According to HSE06, Sb substituting for Bi in Bi2O2Se (I4/mmm) (1 in 18) has a calculated largest gap near E_F of 1.325 eV and a calculated energy of the lowest unoccupied state relative to the highest occupied state of 1.325 eV.

According to HSE06, a neutral vacancy on the copper sublattice (V_Cu) (site 1 of 2) in Au1 Cu6 Mn1 (P-6m2, no. 187) (cell size N_atoms = 24) (remark: not the ground state) has a DOS near E_F (about ±0.4 eV) of 0.273 states/eV per atom, a spin polarisation near the Fermi level of -3.80 %, a total spin magnetic moment of the cell of 13.56 Bohr magnetons and a largest on-site spin moment of 4.434 Bohr magnetons.

According to HISS, the (010) facet of Ga2 In2 S1 Te5 (Cm, no. 8) (t_film = 8.3 Å) has a calculated minimum direct energy gap of 2.345 eV.

At the HSE06 level, Hf1 K1 O3 (C2/m, no. 12) shows an average distance between Hf and its 6 nearest neighbours of 2.104 Å.

According to HSE06, a neutral arsenic-on-manganese antisite defect (As_Mn) in As1 Mn1 O1 Zn1 (P4/nmm, no. 129) (cell size N_atoms = 32) has a DOS near E_F (about ±0.4 eV) of 0.200 states/eV per atom, a spin polarisation near the Fermi level of 24.77 %, a total spin magnetic moment of the cell of 5.972 Bohr magnetons and a largest on-site spin moment of 4.268 Bohr magnetons.

According to PBEsol, a carbon-on-oxygen substitution (C_O) (site 3 of 3) in Ba3 K1 Nb4 O12 (P4/mmm, no. 123) (1/24 substitution) (remark: doubtful) has a ΔE_sub of 6.28 eV.

According to vdW-DF-C09, Al1 C3 Nb6 Si2 (Cmcm, no. 63) has a calculated band gap of 0.00 eV.

At the HISS level, Ag substituting for Au in Ba2Au (P-3m1) (1 in 9) shows a DOS near E_F (about ±0.4 eV) of 0.747 states/eV per atom.

At the HSE06 level, Co1 Ni1 (Pnma, no. 62) shows a calculated band gap of 0.00 eV.

According to HSE06, the (010) facet of S3 Zr2 (C2/m, no. 12) (t_film = 16.1 Å) has a work function φ of 4.07 eV.

At the HSE06 level, a (010) film of Fe2C (about 10 Å thick, with Cr for the outermost Fe) shows a DOS near E_F (about ±0.2 eV) of 0.234 states/eV per atom, a spin polarisation near the Fermi level of 18.28 % and a largest on-site spin moment of 3.113 Bohr magnetons.

According to WC, TiCoGeSi (Pmn21) (remark: doubtful: it includes the strain energy of another functional's geometry) has a ΔE_f of -0.46 eV atom⁻¹.

According to vdW-DF3-opt1, a neutral tantalum-on-titanium antisite defect (Ta_Ti) in C3 Ta2 Ti1 (Pmmm, no. 47) (supercell size: 48 atoms, reference: pure elements) (remark: doubtful: it includes the strain energy of another functional's geometry) has an E_form of 0.76 eV.

At the PBEsol level, a sodium-on-barium substitution (Na_Ba) in Ba1 O2 Rb2 (C2/m, no. 12) (1/7 substitution) shows a total spin magnetic moment of the cell of 1 Bohr magnetons and a largest on-site spin moment of 0.085 Bohr magnetons.

At the r2SCAN level, In3Bi3TeSe5 (Cm) (remark: doubtful) shows a direction-averaged optical dielectric constant of 16.97 and a zero-frequency electronic refractive index (directional average) of 4.119.

According to r2SCAN, the (001) surface of Ba4PdAu (C2/c) (6.4 Å film) has a work function φ of 2.32 eV.

At the MACE-MPA-0 (machine-learned potential) level, Hf3 N6 Ta1 Zr2 (P3m1, no. 156) shows a ΔE_f of -1.64 eV atom⁻¹.

According to PET-OMat-S (machine-learned potential), a chlorine-on-selenium substitution (Cl_Se) (next to 3 W) in S4 Se4 Ta1 W3 (Pmm2, no. 25) (1/8 substitution) (remark: doubtful: it includes the strain energy of another functional's geometry) has a ΔE_sub of 0.50 eV.

According to EAM (force field), the (100) facet of Cu4 Pt5 (I4/mmm, no. 139) (t_film = 8.1 Å) has a surface energy of 2.40 J/m2.

At the LDA level, the (10-10) facet of lithium hexafluoroantimonate (R-3, no. 148) (t_film = 4.5 Å) (remark: doubtful: it includes the strain energy of another functional's geometry) shows a surface energy of 1.53 J/m2.

According to AM05, Pb substituting for Al (site 6 of 6) in Al8P7As (Amm2) (1 in 16) (remark: doubtful: it includes the strain energy of another functional's geometry) has a ΔE_sub of 2.23 eV.

At the LDA level, the (001) surface of Li2SnF6 (P42/mnm) (18.4 Å film) shows an IP of 8.94 eV.

At the HSE06 level, the (110) facet of Ag1 Au1 Sr1 (Pnma, no. 62) (t_film = 4.0 Å) shows a work function φ of 2.97 eV.

At the PET-MAD-S 1.6 (machine-learned potential) level, the (11-20) facet of Mo1 Ru7 (P-6m2, no. 187) (t_film = 5.4 Å) shows a surface energy of 3.39 J/m2.